Computed values

Formula, Symmetry, Case, Functional, Result
monoclinic AlScSe₅Zr, C2/m, -, r²SCAN+rVV10, average volume per atom 26 Å^3/atom
orthorhombic Ag₂Ir₂O₅, Cmcm, -, r2SCAN, average volume per atom 12 Å^3/atom
orthorhombic C₂Mo₂Ta, Pnma, -, r2SCAN, density ρ 11.05 g/cc; decomposition energy (negative if stable) 18 meV atom⁻¹; cohesive energy 7.23 eV/atom; density of states at the Fermi level 0.42 per eV per atom
monoclinic Cu₃Zr, P2₁/c, no spin, r2SCAN, formation energy -0.2 eV/atom
Y2Mn3P4, R-3m, -, r²SCAN+rVV10, density ρ 4.51 g/cc; decomposition energy (negative if stable) 117 meV atom⁻¹; cohesive energy 4.74 eV/atom; density of states at the Fermi level 0.07 per eV per atom
rhombohedral Cu₂Ga₂Se₅Ta, R3̄m, -, r²SCAN+rVV10, "largest site-resolved magnetic moment 0.33 Bohr magnetons; saturation magnetization 0.00 T; spin polarization ratio at the Fermi energy (absolute value) 0.00 %; lowest energy among non-FM spin configurations, referenced to FM -5 meV per magnetic atom"
monoclinic CrGa₃N₃V₅, C2/m, "u: 5.5, double counting: following, bands: r2scan, kelvin: 600", "r²SCAN+DMFT at 600 K with U = 5.5 eV, paramagnetic", "energy gap from paramagnetic DMFT 0.0 eV; max. long-lived local moment mz (DMFT, PM phase) 1.59 Bohr magnetons; maximum instantaneous local moment along a single axis (DMFT) 2.48 Bohr magnetons"
monoclinic Lu₂MoO₅, C2/m, -, r2SCAN, formation energy -3.2 eV/atom